First-principles data

compound  system  theory  remark  result
amorphous Si3N4 with 4.3 NH2 and 4.3 NH per nm²  reaction N-H* + MoO2Cl2 → N-MoO2Cl* + HCl at a full inhibitor layer of CF3COOH (bound by CF3COOH + NH2* → C2O2F3* + NH3; 3.4 per nm²), less one molecule per cell,, 1.16 nm² cell  ωB97M-V//r2SCAN+rVV10  not checked against measurements; its edge-sharing tetrahedra may be unusually reactive; one patch of a glass that a learned potential made; the slab has a lower form  transition-state energy relative to the separated reactants 0.19 eV; ΔE‡ (from the adsorbed state) 1.16 eV; ΔE_rxn (separated reactants → adsorbed products) 0.14 eV; ΔE_rxn (separated reactants → separated products) 0.12 eV
bare Cu(111)  reaction Hf(NEtMe)4 → Hf(NEtMe)3* + NEtMe* (Hf(NEtMe)4 = tetrakis(ethylmethylamido)hafnium) at a full inhibitor layer of acetic acid (bound by AcOH → C2H3O2* + ½ H2; 6.7 per nm²), less one molecule per cell,, 1.48 nm² cell  optB88-vdW//r2SCAN+rVV10  not checked against measurements; the inhibitors move aside, over an unknown barrier  transition-state energy relative to the separated reactants 0.35 eV; ΔE‡ (from the adsorbed state) 1.33 eV; shift of the transition-state energy by the inhibitor, inhibited less uninhibited surface, each at its best site 1.45 eV; ΔE_rxn (separated reactants → adsorbed products) -1.28 eV
clean (110) surface of tungsten  reaction Hf(NMe2)4 → Hf(NMe2)3* + NMe2* (Hf(NMe2)4 = tetrakis(dimethylamido)hafnium) at a full inhibitor layer of 2,2,6,6-tetramethyl-3,5-heptanedione (enol) (bound by Hthd → C11H19O2* + ½ H2; 1.3 per nm²), 1.48 nm² cell  r2SCAN+rVV10  not checked against measurements  transition-state energy relative to the separated reactants 0.79 eV; ΔE‡ (from the adsorbed state) 1.71 eV; shift of the transition-state energy by the inhibitor, inhibited less uninhibited surface, each at its best site 4.37 eV; ΔE_rxn (separated reactants → adsorbed products) 0.08 eV
clean TiN(100)  reaction Mo(PhEt)2 → C16H19Mo* + H* (by C-H scission, on the surface's metal atoms; Mo(PhEt)2 = bis(ethylbenzene)molybdenum) at a full inhibitor layer of butanethiol (bound by BuSH → C4H9S* + ½ H2; 5.6 per nm²), 1.78 nm² cell  optB88-vdW//r2SCAN+rVV10  not checked against measurements; a structure isn't fully relaxed; from a constrained structure, not a true saddle; the inhibitors move aside, over an unknown barrier; the reference layer relaxed to a lower form  transition-state energy relative to the separated reactants 3.78 eV; shift of the transition-state energy by the inhibitor, inhibited less uninhibited surface, each at its best site 3.88 eV
non-crystalline HfO₂ with 6.7 surface OH groups per square nanometer  reaction [C4H9O3P]H* + HfCl4 → [C4H9O3P]HfCl3* + HCl at a full inhibitor layer of butylphosphonic acid (bound by BuPO3H2 + OH* → PC4H10O3* + H2O; 3.3 per nm²), less one molecule per cell,, 1.19 nm² cell  r2SCAN+rVV10  not checked against measurements; one patch of a glass that a learned potential made; the reference layer relaxed to a lower form  transition-state energy relative to the separated reactants -0.93 eV; ΔE‡ (from the adsorbed state) 0.91 eV; ΔE_rxn (separated reactants → adsorbed products) -1.21 eV; ΔE_rxn (separated reactants → separated products) -0.98 eV
clean (0001) surface of ruthenium  reaction [C6H15O3Si]* + Ru(PhEt)(Et-chd) → [C6H15O3Si]Ru(PhEt)* + Et-chd (Ru(PhEt)(Et-chd) = (1-ethyl-1,4-cyclohexadiene)(ethylbenzene)ruthenium) at a full inhibitor layer of trimethoxy(propyl)silane (bound by Si(nPr)(OMe)3 → SiC6H15O3* + ½ H2; 1.9 per nm²), less one molecule per cell,, 1.57 nm² cell  rev-vdW-DF2//r2SCAN+rVV10  not checked against measurements; from a constrained structure, not a true saddle; the constraint may raise the top  transition-state energy relative to the separated reactants 2.29 eV; ΔE‡ (from the adsorbed state) 3.73 eV
Si₃₂P₄O₇₄ model of phosphosilicate glass with one phosphorus atom per eight silicon atoms  reaction Si-O + HCl → Si-Cl + H-O of one molecule with one Si-O bond, at one 1.63 Å bond picked as typical, with the attacked Si bonded to 4 O, and the leaving O to 2 Si at an angle of 156° to the bond  r2SCAN+rVV10  barely checked against measurements; the glass is a bond-switching model; probably about 0.2 eV too low, to judge by coupled cluster on molecules; the highest of 3 saddles; a higher saddle may lie on the way  ETS (vs. free gas + empty glass) 1.79 eV; ΔE‡ relative to the molecule's lowest minimum beside the bond 2.26 eV
non-crystalline SiO₂ with 4.1 surface OH groups per square nanometer  reaction O-H* + HfCl4 → O-HfCl3* + HCl at a full inhibitor layer of dichlorodimethylsilane (bound by SiMe2Cl2 + H* → SiC2H6Cl* + HCl; 2.8 per nm²), 1.45 nm² cell  r2SCAN+rVV10  not checked against measurements; one patch of a glass that a learned potential made; the slab has a lower form  transition-state energy relative to the separated reactants 0.22 eV; ΔE‡ (from the adsorbed state) 0.69 eV; shift of the transition-state energy by the inhibitor, inhibited less uninhibited surface, each at its best site 0.95 eV; ΔE_rxn (separated reactants → adsorbed products) -0.15 eV; ΔE_rxn (separated reactants → separated products) 0.33 eV
non-crystalline Al₂O₃ with 7.2 surface OH groups per square nanometer  reaction O-H* + MoOCl4 → O-MoOCl3* + HCl at a full inhibitor layer of ethanol (bound by EtOH + OH* → C2H5O* + H2O; 5.4 per nm²), less one molecule per cell,, 1.11 nm² cell  r2SCAN+rVV10  not checked against measurements; from a constrained structure, not a true saddle; one patch of a glass that a learned potential made; the slab has a lower form  transition-state energy relative to the separated reactants 1.05 eV; ΔE‡ (from the adsorbed state) 1.92 eV; shift of the transition-state energy by the inhibitor, inhibited less uninhibited surface, each at its best site 2.32 eV
non-crystalline TiO₂ with 4.1 surface OH groups per square nanometer  reaction O-H* + Hf(NMe2)4 → O-Hf(NMe2)3* + HNMe2 (Hf(NMe2)4 = tetrakis(dimethylamido)hafnium) at a full inhibitor layer of aniline (bound by aniline + OH* → C6H6N* + H2O; 2.7 per nm²), less one molecule per cell,, 1.46 nm² cell  rev-vdW-DF2//r2SCAN+rVV10  not checked against measurements; from a constrained structure, not a true saddle; one patch of a glass that a learned potential made  transition-state energy relative to the separated reactants -1.35 eV; ΔE‡ (from the adsorbed state) 0.59 eV; shift of the transition-state energy by the inhibitor, inhibited less uninhibited surface, each at its best site 0.42 eV
clean (110) surface of molybdenum  reaction MoCp2H2 → C10H11Mo* + H* (by C-H scission; MoCp2H2 = bis(cyclopentadienyl)dihydridomolybdenum) at a full inhibitor layer of butanethiol (bound by BuSH → C4H9S* + ½ H2; 5.9 per nm²), less one molecule per cell,, 1.54 nm² cell  r2SCAN+rVV10  not checked against measurements; the inhibitors move aside, over an unknown barrier; the top may be a constrained point on the way into the layer  transition-state energy relative to the separated reactants 0.61 eV; shift of the transition-state energy by the inhibitor, inhibited less uninhibited surface, each at its best site 3.70 eV
hydroxylated monoclinic ZrO₂ (1̄11) surface with a bridging OH density of 4.5 nm⁻²  reaction O-H* + Si(nPr)(OMe)3 → O-Si(nPr)(OMe)2* + MeOH (Si(nPr)(OMe)3 = trimethoxy(propyl)silane), 1.33 nm² cell  ωB97M-V//r2SCAN+rVV10  r2SCAN+rVV10 missed its lab check on barriers  transition-state energy relative to the separated reactants -1.78 eV
Cu₂O(100) with bridging OH at an areal density of 5.6/nm², standing in for copper's native oxide  reaction Ru(tmm)(CO)3 → Ru(tmm)(CO)2* + CO (Ru(tmm)(CO)3 = tricarbonyl(trimethylenemethane)ruthenium) at a full inhibitor layer of butylphosphonic acid (bound by BuPO3H2 + OH* → PC4H10O3* + H2O; 5.6 per nm²), less one molecule per cell,, 1.43 nm² cell  rev-vdW-DF2//r2SCAN+rVV10  not checked against measurements; a structure isn't fully relaxed; a surface atom is drawn up, over an unknown barrier; from a constrained structure, not a true saddle; the reference layer relaxed to a lower form  transition-state energy relative to the separated reactants 3.59 eV; ΔE‡ (from the adsorbed state) 4.13 eV; shift of the transition-state energy by the inhibitor, inhibited less uninhibited surface, each at its best site 2.67 eV
amorphous Si2N2O  reaction Si-O + NH3 → Si-NH2 + H-O of one molecule with one Si-O bond, at one 1.64 Å bond picked as typical, with the attacked Si bonded to 1 O and 3 N, and the leaving O to 2 Si at an angle of 114° to the bond  r2SCAN+rVV10  barely checked against measurements; a learned potential made the glass; probably about 0.2 eV too low, to judge by coupled cluster on molecules; the attacked bond doesn't fully break  ETS (vs. free gas + empty glass) 2.82 eV